First-principles data

Task: estimate the DFT-PBEsol result for Zn substituting for Ag in Ag2O (P42/nnm) (under -0.8% of biaxial strain in the (001) plane, 1 in 16).
Answer: substitution energy E_sub -1.07 eV